SCAN predicts that monoclinic TiZr3O6Se2 in Pm, monoclinic (at 6 gigapascals) has an effective mass of electrons of 2.42 m0.